supported Pd_3 cluster on a single layer of MoTe$_{2}$, most stable cluster geometry obtained, surface reaction not included by rev-vdW-DF2 (remark: the same calculation in r2SCAN+rVV10 missed its lab check; a much lower form may have been missed; rests on an intact structure that is metastable against reacting with the surface) => binding energy per atom against isolated adatoms (positive if bound) 0.14 eV, energy to detach one atom as an isolated adatom 0.54 eV, energy per atom relative to the bulk metal 1.37 eV, binding energy per atom against free atoms (positive if bound) 2.66 eV
N at the Σ11 (332)[1$\bar{1}$0] STGB of Cu (fcc), interstitial impurity, 0.83 impurity atoms per nm² by r2SCAN + Landauer transport (remark: this method missed its lab check on pure metals' clean boundaries; may not be converged) => specific resistance added to the clean boundary's 0.096 fΩ m², specific resistance 0.279 fΩ m², mean electron reflection probability 23.8 %, Landauer conductance per area 0.8541 ×10¹⁵ S/m²
wurtzite AlN (space group P63mc), Hf on Al's site next to Zr on Al's site, charge 0, spin 1, about Cs symmetry, nucleus: Al with 4 N at 1.85 to 1.89 Å, 3.23 Å from the atom with the most spin, mean of 2 alike by DD-PBE0 on HSE06 geometries (remark: the ground state is unsure) => quadrupole coupling eQVzz/h of ²⁷Al 2.50 MHz, net spin on the atom (in its Voronoi cell) 0.009 electrons
adsorbate-free Au(111) surface, ordered monolayer of the carboxylic acid C13H10O2 (R-COOH → RCOO* + ½ H2, R = biphenyl-4-yl), coverage 3.92 molecules nm⁻², 2 per surface cell by BEEF-vdW on rev-vdW-DF2 geometries (remark: this kind of calculation missed its lab check; such changes were mostly too negative; without the herringbone reconstruction) => change in work function on coating -0.89 eV
the reaction MoBr4* + Si* → MoBr3* + SiBr* on Si-terminated Mo3Si(110) precovered with 17.7 Si per nm², 1.35 nm² cell by rev-vdW-DF2 (remark: this method puts whole depositions too far uphill; the surface itself rearranges; an adsorbed state may be short-lived; the search may have missed a lower arrangement of the layer) => reaction energy (each species adsorbed separately) -1.27 eV
reaction Hf(cyclo[C(CH2)CHCHCHCH])(CH3O)(MeCp)(CH3)* → Hf(CH3O)(MeCp)(CH3)* + cyclo[C(CH2)CHCHCHCH]* on Hf/N-terminated HfN(100) by RPBE//rev-vdW-DF2 (remark: an adsorbate's ring lies on the surface, and has nearly left its metal; the saddle has no imaginary mode on a rigid slab) => activation barrier from the adsorbed reactant 0.28 eV
monoclinic HfO2 (space group P21/c), Lu on Hf's site next to Sn on Hf's site, in its lowest form at each charge by HSEsol (remark: not checked against measurements) => transition level above valence band (0/-1) 0.53 eV, pressure coefficient of the transition level's height above the valence band (0/-1) 0 meV/GPa, pressure coefficient of the transition level's depth below the conduction band (0/-1) 11 meV/GPa
Mo (space group Im-3m), Os on Mo's site at the ⟨100⟩ edge dislocation, Burgers vector ⟨100⟩, line along ⟨011⟩, glide plane (011), one defect per 8.9 Å of line by RPBE on PBEsol geometries (remark: the same calculation in r2SCAN missed its lab check in other metals) => binding energy to the dislocation (positive if they attract) 1.04 eV
rock-salt magnesium oxide, Ti–vacancy defect pair (Ti$_{\mathrm{Mg}}$–V$_{\mathrm{Mg}}$), charge +1, spin 1/2, about Cs symmetry, nucleus: O with 5 Mg at 2.12 to 2.23 Å, with the most spin by r2SCAN on HSE06 geometries (remark: HSE06, which gave the structure, may spread the hole too far; in a test radical the isotropic part was over 25% off the all-electron value) => isotropic ¹⁷O hyperfine coupling a -74.6 MHz, axial ¹⁷O hyperfine coupling b (A∥ = a + 2b) -89.2 MHz
the reaction Ni(dmap)2(g) + 5 AlH3(N(CH3)3)(g) → NiAl3(s) + 2 AlH2(dmap)(g) + 5 N(CH3)3(g) + 11/2 H2(g), dmap: 1-dimethylamino-2-propoxide by ωB97M(2) with measured sublimation enthalpies and rev-vdW-DF2's formation energy of the solid (remark: the same calculation in ωB97M-V missed its lab check) => reaction enthalpy at 298 K -2.72 eV
am-InGaZnO$_{4}$ with a surface OH concentration of 6.9 per nm², surface O atom (bonded to Ga and In, and to Sn of the adsorbate; 0.4 Å below the adsorbate-free surface's top heavy atom) beside the adsorbed product of the step O-H* + O-Sn(NMe2)3* → (O)2Sn(NMe2)2* + HNMe2 (earlier: Sn(NMe2)4 binds at O-H and loses NMe2 as HNMe2), surface concentration Γ = 0.86 nm⁻² by r2SCAN ΔSCF on r2SCAN+rVV10 geometries (remark: its lab check passed, but had no case like this; one small patch, and a learned potential made the glass; the surface is metastable, as it has a lower form; the product may have lower forms) => core-level O 1s binding energy (from the vacuum level of the adsorbate-free surface, calibrated to one measured line) 535.11 eV, core-level O 1s binding-energy shift (relative to the substrate's own line) 0.57 eV, initial-state part of the O 1s shift (relative to the substrate's own line) 0.38 eV, final-state (screening) part of the O 1s shift (relative to the substrate's own line) 0.19 eV
gaseous NiMe2(tmeda), name: dimethyl(tetramethylethylenediamine)nickel by PBE0-D3(BJ)//ωB97X-D3(BJ) => electronic energy of the triplet relative to the singlet 0.32 eV
Ni(tmeda)(C2H4)Cl adsorbed on Al-terminated NiAl(100), tmeda: tetramethylethylenediamine by optB88-vdW//rev-vdW-DF2 (remark: the same calculation in rev-vdW-DF2 missed its lab check; a bond is so stretched that an adsorbate may be little more than its pieces; some starts fell apart, so it may be short-lived) => formation energy (against Ni(s), CH4(g), NH3(g), HCl(g) and H2(g)) 3.75 eV
titanium nitride (space group Fm$\bar{3}$m, No. 225), ordered alloy formed by replacing 1 out of every 8 Ti atoms with Cr, neutral Ti7CrN8 cell of symmetry Fm-3m, in tension along [100], other stresses relaxed by RPBE => true tensile stress (at 1% tensile strain) 4.49 GPa, true tensile stress (at 2.5% tensile strain) 10.3 GPa, true tensile stress (at 5% tensile strain) 17.4 GPa, true tensile stress (at 7.5% tensile strain) 20.4 GPa, true tensile stress (at 10% tensile strain) 21.4 GPa, true tensile stress (at 12.5% tensile strain) 22.3 GPa
gaseous AsH(NEtMe)2, name: bis(ethylmethylamino)arsine by binary-encounter-Bethe (BEB) theory on Hartree-Fock orbitals with an ωB97M-V threshold (remark: this method missed its lab check) => peak total electron-impact ionization cross section 24.6 Å²
a shorted capacitor of wurtzite Al0.67Sc0.33N (0001) between Ti-ended TiN(111) electrodes, 8 cation planes thick, ordered alloy with zigzag chains of the rarer cation, rock-salt TiN strained to fit the film, single domain, with Mg in place of all the outermost cations at its top interface, polarized toward the top interface by r2SCAN+rVV10 (remark: not checked against measurements; the electrode is strained by up to 5.6%; an interface reacted) => out-of-plane electric field in the film (negative if it opposes the polarization) 4.0 MV/cm
amorphous Al2O3 between Mo(110) electrodes with 6.2 more O per nm², O atom (bonded to 3 Al at 1.73 to 1.90 Å; bonded to the added Al; 2.8 Å into the amorphous Al2O3 from the electrode's outer plane) at Al on Mo's site (1.0 Å outside the electrode's outer plane) in a stack by PBEsol ΔSCF on r2SCAN geometries (remark: atoms' shifts narrowly missed their lab check; one small model of the interface; the stack has a lower, rebuilt form; the shift's zero is unsure by a few tenths of an eV) => core-level O 1s binding-energy shift (relative to the mean line 3 to 5.5 Å from the metal in the amorphous Al2O3 without the defect) -0.34 eV, initial-state part of the O 1s shift (relative to the mean line 3 to 5.5 Å from the metal in the amorphous Al2O3 without the defect) -0.06 eV, final-state (screening) part of the O 1s shift (relative to the mean line 3 to 5.5 Å from the metal in the amorphous Al2O3 without the defect) -0.28 eV
a-SiO$_{2}$ (1 OH : 6 Si) with a single Ge interstitial, +2 charge state, Fermi level at the middle of the gap, averaged over supercells using the most stable site in each by PBEsol on r2SCAN geometries (remark: not checked against measurements; the glass is a bond-switching model) => solution energy (against bulk Ge) 2.75 eV, solution energy (against a free Ge atom) -1.40 eV
wurtzite gallium nitride (space group P6$_{3}$mc, No. 186), Al–F defect pair (Al$_{\mathrm{Ga}}$–F$_{\mathrm{i}}$), charge 0, spin 1/2, about Cs symmetry, nucleus: N with 4 Ga at 1.92 to 1.96 Å, 2.79 Å from the atom with the most spin, mean of 2 alike by hybrid DFT (HSE06) (remark: this charge is never the stable one) => net p spin on the atom (in its PAW sphere) 0.012 electrons
a bilayer of α-In2Se3-type Ga2Te3 (fourfold side up) on α-In2Se3-type Ga2Te3 (fourfold side down) in AbBcA BaCcB stacking, sites lettered from the bottom, anions in capitals by rev-vdW-DF2 with spin-orbit coupling (remark: not checked against measurements; rough, as the gap is nearly or fully closed; a layer's own planes slip at some shifts, so it may keep its form only by symmetry) => valence band maximum relative to the vacuum above (at Γ) -4.434 eV, share of the valence band maximum on layer 1 from the bottom 71 %, share of the valence band maximum on layer 2 from the bottom 29 %, conduction band minimum relative to the vacuum above (at 0.87 of the way from Γ to M) -4.500 eV, share of the conduction band minimum on layer 1 from the bottom 30 %, share of the conduction band minimum on layer 2 from the bottom 70 %
non-crystalline In-Zn oxide of metal composition In:Zn = 5:1, In atom (bonded to 5 O; 3.88 Å from the defect) at an O vacancy with one H 2.8 Å away (charge -1; as H on metal; the missing O was bonded to 2 In and 1 Zn; the metals nearest to the vacant site are In at 1.8 Å, Zn at 1.9 Å, In at 2.5 Å, Zn at 2.7 Å and In at 3.6 Å) by DFT (r2SCAN) (remark: such values missed their lab check, which had only other elements; a learned potential made the glass; it may ionize in a larger cell; metals trap two of the electrons, and in HSE06 such forms are almost never as stable as charge +1) => quadrupole coupling C_Q of ¹¹⁵In 233 MHz, field-gradient asymmetry η 0.76
otherwise H-covered Si(110), reaction SnH3* + H* → SnH2* + H2(g) (elimination from an adsorbed fragment; the group's H leaves with the other site's H) at two bonded surface atoms (Ge-SnH3 and Ge-H), 1.25 nm² cell by r2SCAN+rVV10 (remark: the path's product lies well above the lowest) => change in the cell's outward dipole (after the step, with any gaseous product gone, from the surface before the step) 0.18 e Å
α-cristobalite SiO2(101) with 2.4 OSiMe3 and 2.4 OH per nm², C atom (in a molecule with no bond to the surface; bonded to 3 H and C) of intact adsorbed butanal, coverage 0.61 per nm² by r2SCAN+rVV10 (remark: one of several forms of this termination; at best metastable, as a reacted form is lower) => bond length C-H 1.09 Å, bond length C-C 1.52 Å, height above the adsorbate-free surface's top heavy atom 0.9 Å
diamond cubic silicon (space group Fd$\bar{3}$m, No. 227), Au–vacancy pair (Au$_{\mathrm{Si}}$–V$_{\mathrm{Si}}$), lowest-energy configuration for each charge state by DD-r2SCAN => relaxation volume (charge -1, Fermi level at the valence band top) -32.1 Å³, relaxation volume (charge -1, Fermi level at the conduction band bottom) -29.4 Å³, slope of the formation energy with tensile biaxial strain in the (001) plane (charge -1, Fermi level at the valence band top) 251 meV/%, slope of the formation energy with tensile strain under uniaxial stress along [110] (charge -1, Fermi level at the valence band top, minimum over orientations) 53 meV/%, slope of the formation energy with tensile strain under uniaxial stress along [110] (charge -1, Fermi level at the valence band top, maximum over orientations) 182 meV/%